DFT results

With DFT-r2SCAN, we obtain for calcium pyrotantalate (Ca2Ta2O7) (No. 4) an energy separation between the two highest valence bands of 0.00 eV.
Calculations on ZnLiNa2Br5 (No. 36) with r²SCAN+rVV10 yield an energy separation between the two highest valence bands of 0.00 eV.
With DFT-r2SCAN, we obtain for RbTbSe2O8 (No. 147) an energy separation between the two highest valence bands of 0.00 eV.
Calculations on ordered Sr0.25Ca0.75F2 (No. 221) with DFT-r2SCAN yield an energy separation between the two highest valence bands of 0.00 eV.